Simulation summary

Task: estimate the PBEsol result for TiReSi in P-62m.
Answer: formation energy -0.8 eV per atom

Q: What does LDA give for Cs2BiOF5 in I4mm (remark: doubtful: it includes the strain energy of another functional's geometry)?
A: The formation energy is -2.3 eV per atom.